First-principles data

At the hybrid DFT (HSE06) level, Ga3PAsSb (P3m1) (P3m1 order with 17% unlike pairs) (remark: doubtful: it includes the strain energy of another functional's geometry) shows an energy relative to the P3m1 order with 33% unlike pairs of -0.643 meV/atom.
At the DFT-LDA level, FeCoRuGe (P3m1) (P3m1 order with 67% unlike pairs) (remark: doubtful: it includes the strain energy of another functional's geometry) shows an energy relative to the P3m1 order with 33% unlike pairs of -0.924 meV/atom.
According to DFT-LDA, Zr3S2Se2Te2 (P-3m1) (P-3m1 order with 0% unlike pairs) (remark: doubtful: it includes the strain energy of another functional's geometry) has an energy relative to the P3m1 order with 33% unlike pairs of -4.700 meV/atom.